Cs4CuAu2Ag in No. 25 by r²SCAN -> mean distance from Cu to its 2 nearest neighbours 2.559 Å
CuBO2 in No. 15 by HSE06+D3 -> mean distance from Cu to its 2 nearest neighbours 1.893 Å
Cu3Ag3O2 in No. 1 by r²SCAN -> mean distance from Cu to its 2 nearest neighbours 2.031 Å
CuAgGe2N2O2 in No. 6 by r²SCAN -> mean distance from Cu to its 2 nearest neighbours 1.864 Å, mean distance from Ag to its 2 nearest neighbours 2.171 Å